the reaction H2O* → OH* + H* on Si-terminated tetragonal WSi2(112) precovered with 14.5 O per nm² (1.24 nm² cell) was studied in harmonic transition-state theory on rev-vdW-DF2 (remark: this method missed its lab check on clean surfaces' barriers; the surface itself rearranges; the layer rearranges into a lower form than its reference; the layer rearranges into a higher form than its reference, and a lower one may exist; the layer has a lower arrangement that the search missed; may include a further rebuilding of the surface; only an estimate, as no saddle converged), where its log10 kb (s⁻¹ per site, unit coverages) at 300 °C equals -7.9.

a bilayer of SnSSe (Se-Sn-S from the bottom) on SnSSe (S-Sn-Se from the bottom) sliding from AbC AcB to AbC BaC stacking (site order: bottom to top, uppercase = anion) was studied in LDA (remark: not checked against measurements), where its lattice constant (fixed at the monolayer value) equals 3.696 Å, its change in electrostatic potential difference across the slab (vacuum above minus vacuum below) equals -34.2 mV, its magnitude of ΔP_2D/2 on switching (out-of-plane dipole per unit area) equals 0.152 pC/m, its sliding energy barrier equals 26.17 meV per unit cell, its interlayer sliding barrier per unit area equals 2.212 meV/Å² and its max. interlayer shear stress equals 528 MPa.

Al- and Mo-codoped o-HfO2 (Pca2₁), Al at 12.5% and Mo at 6.25% of the cation sublattice (zero external stress, one Hf26Al4Mo2O64 SQS supercell, one domain, index 1 for the long axis and 3 for the polar axis, pointing along P relative to fluorite) was studied in r²SCAN+rVV10 (remark: not checked against measurements; uncertain, as one strain is very soft), where its piezoelectric charge constant d33 equals -2.8 pm/V, its piezoelectric charge constant d31 equals -11.8 pm/V, its piezoelectric charge constant d32 equals -2.0 pm/V, its piezoelectric charge constant d15 equals -12.4 pm/V and its piezoelectric charge constant d24 equals 6.9 pm/V.

The etch step (*O)SiF3 + HF(g) + NH3(g) → *OH + NH3(g) + SiF4(g) (HF breaking the last Si-O back bond, with NH3 as the proton's relay; once the site has reacted with 2 HF) on amorphous SiO2 surface with 1.4 free OH/nm² (at the silicon atom originally bound to fluorine at 1.56, 1.57 and 1.58 Å and to oxygen at 1.59 Å, with the 1.59 Å bond being cleaved, 1.45 nm² slab model) was studied in rev-vdW-DF2//r²SCAN+rVV10 (remark: r2SCAN+rVV10 missed its lab check on barriers; a barrierless path may exist; a higher saddle may lie on the way; one patch of a glass that a learned potential made; one site of one small amorphous model; the product is barely a minimum; the saddle covers only a later part of the step; the saddle covers only part of the step; the surface is metastable, as it has a lower form), where its transition-state energy relative to the adsorbed products equals 0.02 eV.

a free-standing rutile (P42/mnm) GeO2(110) slab with 4 cation layers (2×1 slab, coverage of 2 HF per 36 Å² on each face) was studied in r²SCAN+rVV10 (remark: not checked against measurements), where its cation layer 1 effective coordination number (layers numbered from the surface, mean of top and bottom) equals 5.9 and its cation layer 2 effective coordination number (layers numbered from the surface, mean of top and bottom) equals 6.0.

The band of the bend of OH bonded to two Zr (the 2nd highest in wavenumber of 4 such; one mode per cell) at the reacting site after the step O-H* + MoO2Cl2 → O-MoO2Cl* + HCl on hydroxylated monoclinic ZrO2(001) (bridging OH density 7.5 nm⁻²) (lateral cell size 1.1 nm²) was studied in r²SCAN+rVV10 (remark: not checked against measurements; the product may have lower forms), where its surface-normal component of the infrared intensity per cell equals 0.7 km/mol.

Within HSE06, V_Si near the SiO2/4H-SiC(1-100) interface (site bonded to 3 C + 1 O, 4H-SiC region, 1.0 Å from interface 1) (remark: one site in one model; one charge is only metastable; includes a wider rearrangement of the stack; its rebonding leaves an atom further out short of a bond; not converged with the cell's size; this method missed its lab check) is found to have a -3/-4 CTL referenced to the VBM of amorphous SiO2 of 5.63 eV and a trap level (-3/-4) below EC of a-SiO2 of 1.84 eV.

The band of the C-H stretch of CH3 bonded to N (the 4th highest in wavenumber of 6 such; 2 modes per cell) at the reacting site after the step Hf(NMe2)4 → Hf(NMe2)3* + NMe2* on clean AlN(10-10) slab (lateral cell size 0.9 nm²) was studied in HSE06-D3(BJ) (remark: the product may have lower forms), where its intensity-weighted band center in the harmonic approximation equals 3050 cm^-1.

The removal of one surface atom as CuF(g) on initially unpassivated copper (100) surface with fluorine adsorbed to an areal density of 3.9 atoms/nm² (lateral cell area of 1.01 nm²) was studied in rev-vdW-DF2//r²SCAN+rVV10 (remark: not checked against measurements; an upper bound), where its E_removal (easiest site found, any ligands from the surface) equals 3.36 eV.

the vapor-phase conversion of ZrH2F2 and SiH4 into ZrH3F and SiH3F by exchange of ligands was studied in PW6B95-D3(BJ)//ωB97X-D3(BJ) (remark: not checked against measurements), where its heat of reaction ΔH at 298 K equals 118.7 kJ mol⁻¹.

trimethylsilyl chloride on clean Re(0001) (coverage 0.95 per nm², reacted: split into SiC3H9 (on Re) and Cl (on Re), 1 Si-Cl bond opened) was studied in vdW-DF2 (remark: the same calculation in r2SCAN+rVV10 missed its lab check; other products may be lower), where its reactive adsorption energy relative to the gas-phase molecule (negative = exothermic) equals -0.67 eV.

a ferroelectric Pca2_1 Hf0.5Zr0.5O2(001) film sandwiched between Mo(110) electrodes under short-circuit conditions (8 cation planes thick, ordered alloy, bcc Mo strained to fit the film, abrupt single-domain model, polarization counted from cubic fluorite, with Mg in place of all the outermost cations and 1 O removed for each outermost cation at its top interface, polarized away from the top interface, planes counted from the interface that the polarization points away from) was studied in r²SCAN+rVV10 (remark: not checked against measurements; the film became distorted at an interface), where its average Bader charge of the cations in cation plane 7 equals 2.66 e and its average Bader charge of the cations in cation plane 8 equals 2.30 e.

Iridium replacing palladium (Ir(Pd)) in Pd2Si in #189 (lowest-energy inequivalent site, rich limits bounded by the elemental phases or spontaneous vacancy formation, competing compounds not considered) was studied in r2SCAN (remark: not checked against measurements), where its heat of solution of bulk iridium at the Pd-rich limit equals 0.20 eV and its heat of solution of bulk iridium at the Si-rich limit equals -0.84 eV.

N_O near the SiO2/Al0.25Ga0.75N polar-face interfaces (1.1 Å into amorphous SiO2 from interface 1 (metal-polar Al0.25Ga0.75N(0001)/SiO2), site bonded to 1 Al and 1 Si) was studied in HSE06 (remark: one site in one model; this method missed its lab check), where its +1/0 CTL referenced to the VBM of amorphous SiO2 equals 2.67 eV, its trap level (+1/0) below EC of a-SiO2 equals 4.81 eV, its thermodynamic charge-state transition energy (0/-1) from the valence band top of Al0.25Ga0.75N equals 2.64 eV, its Ec − E(0/-1), Al0.25Ga0.75N equals 1.08 eV, its 0/-1 CTL referenced to the VBM of amorphous SiO2 equals 3.63 eV and its trap level (0/-1) below EC of a-SiO2 equals 3.84 eV.

gaseous Ru(C6H6)(cod) (name: (benzene)(1,5-cyclooctadiene)ruthenium) was studied in binary-encounter-Bethe (BEB) theory on G0W0 levels//ωB97X-D3(BJ) (remark: not checked against measurements), where its peak electron-impact total ionization cross section (TICS) equals 46.1 Å² and its peak position of the electron-impact ionization cross section equals 69 eV.

The nitrogen–indium complex (N(O)–In(Hf)) in monoclinic HfO2 (charge -1, spin 1/2, on the O site with 3 Hf at a mean 2.08 Å, about C1 symmetry, nucleus: In with 1 N at 2.11 Å and 5 O at 2.11 to 2.26 Å, part of the defect, 2.11 Å from the atom with the most spin) was studied in HSE06 (remark: this charge is never the stable one; the isotropic part lacks core polarization), where its ¹¹⁵In isotropic hyperfine constant equals -220 MHz and its axial hyperfine parameter b for indium-115 (with A∥ = a + 2b) equals 4.07 MHz.

Within RPBE//r²SCAN+rVV10, the etch step (*N)SiF3 + HF(g) → *NH + SiF4(g) (HF breaking the last Si-N back bond, with a neighbouring group of the surface as the proton's relay; once the site has reacted with 2 HF) on amorphous Si3N4 with 4.3 NH2 and 4.3 NH per nm² (at the Si that starts bonded to F at 1.57, F at 1.58, F at 1.59 and N at 1.68 Å, whose 1.68 Å bond breaks, 1.16 nm² cell) (remark: not checked against measurements; its edge-sharing tetrahedra may be unusually reactive; one patch of a glass that a learned potential made; one site of one small amorphous model; the reference surface relaxed to a lower form; the surface is metastable, as it has a lower form) is found to have a relative energy of the separated products (separated reactants = 0) of -1.35 eV, a relative energy of the adsorbed product state (separated reactants = 0) of -1.10 eV and a desorption energy of the gas-phase product of -0.25 eV.

interstitial F in amorphous In-Ga-O with an In/Ga atomic ratio of 1/5 (site-averaged) was studied in DD-PBE0 + transition-state theory with r²SCAN prefactors (remark: a learned potential made the glass; not checked against measurements; a lower hop is often missed; one hop doesn't show how mobile it is), where its log10 ν for the lowest-barrier F move to another site, ν in s⁻¹, q = -1, at 100 °C equals 0.5, its log10 ν for the lowest-barrier F move to another site, ν in s⁻¹, q = -1, at 250 °C equals 4.0 and its log10 ν for the lowest-barrier F move to another site, ν in s⁻¹, q = -1, at 400 °C equals 6.0.

The nitrogen–nitrogen complex (N(O)–N(O)) in sinoite (Si2N2O) (charge +1, spin 1/2, about Cs symmetry, nucleus: Si with 4 N at 1.69 to 1.84 Å, 2.7 Å from the atom with the most spin, mean of 2 alike) was studied in DD-PBE0 on HSE06 geometries, where its Voronoi atomic spin population ρ equals 0.007 electrons.

Within harmonic transition-state theory on rev-vdW-DF2, Ta(CH3O)5(NH3)* decomposition to Ta(CH3O)4(NH3)* and CH3O* over the N-terminated (10-11) facet of epsilon-TaN (remark: this method missed its lab check on barriers; the barrier may be too low, as DFT didn't follow the whole path) is found to have a 200 °C forward rate constant, log10(k/s⁻¹) of 12.9, a 300 °C forward rate constant, log10(k/s⁻¹) of 12.9, a 400 °C forward rate constant, log10(k/s⁻¹) of 12.9 and a log10 kb (s⁻¹ per site, unit coverages) at 300 °C of -1.0.

an O interstitial near where Al2SiO5 meets the (0001) face of GaN (0.4 Å into the amorphous Al2SiO5 from interface 2, the N face, (000-1), of GaN against Al2SiO5, bonded to 1 H + 1 N at charge 0, bonded to 2 Al at charge -2, Fermi level at the VBM of GaN, against O2 molecules) was studied in r2SCAN (remark: one site in one model; the defect moves or rebonds away from this site; not checked against measurements), where its formation energy of the defect with charge q = 0 equals 0.17 eV.

Within HSE06, O_i point defect near the interface of a-ZrO2 on a-Al2O3 (2.6 Å deep in the a-Al2O3 layer measured from interface 2, with bonds to 2 Al and 1 O when charged +2, and to 3 Al when charged -2) (remark: one site in one model; a metastable level; this method missed its lab check; includes rebonding) is found to have a mass-weighted displacement ΔQ between charge states +2 and +1 of 9.4 amu^½ Å.

W on the Co sublattice at the Σ3 (112)[1-10] symmetric tilt GB of CaF2-type CoSi2 (area per solute atom of 1.04 nm²) was studied in r2SCAN (remark: not checked against measurements), where its segregation energy from its most stable form, off the lattice sites beside an empty Co site, in bulk CoSi2 (negative if bound) (most stable site) equals -1.22 eV.

Within r²SCAN+rVV10 with HSE06 band edges, tin replacing cadmium (Sn(Cd)) in zincblende CdTe in #216 (remark: a further charge may be stable) is found to have a most positive stable charge state of 2 e and a lowest stable net charge of 0.00 e.